| compound | space group | system | functional | remark | result |
|---|---|---|---|---|---|
| Al3Ti intermetallic | I4/mmm, tetragonal | Ti_Al-V_Al pair, D0₂₂ phase | PBEsol + transition-state theory with r2SCAN vibrations | the same calculation in r2SCAN missed its lab check on diffusion in compounds; its lowest form is Ti vacancy plus 2 × Ti on Al's site | log10 of the defect's own diffusion coefficient in cm²/s at 300 °C (in the basal plane) -14.6 |
| hafnium silicide (Hf2Si) | I4/mcm, tetragonal | Hf vacancy | r2SCAN + transition-state theory with r2SCAN vibrations | this method missed its lab check on diffusion in compounds | log10 of the defect's own diffusion coefficient in cm²/s at 300 °C (along c) -19.1 |
| V_Si on the Si-terminated (011) surface of MnP-type RhSi | - | lowest-energy termination, no surface reconstruction | r2SCAN + transition-state theory with r2SCAN vibrations | this method missed its lab check on pure metals' adatoms | log10 of the defect's own diffusion coefficient in cm²/s at 300 °C (across [100]) -15.9; log10 of the surface mass-transport diffusivity δD in cm³/s at 100 °C (across [100], stoichiometric crystal) -48.3; log10 of the surface mass-transport diffusivity δD in cm³/s at 300 °C (across [100], stoichiometric crystal) -34.6; log10 of the surface mass-transport diffusivity δD in cm³/s at 400 °C (across [100], stoichiometric crystal) -30.8 |
| ruthenium silicide (Ru2Si) | Pnma, orthorhombic | Si vacancy | PBEsol + transition-state theory with r2SCAN vibrations | the same calculation in r2SCAN missed its lab check on diffusion in compounds; its lowest form is Ru vacancy plus Ru on Si's site | log10 of the defect's own diffusion coefficient in cm²/s at 300 °C (along b) -18.2 |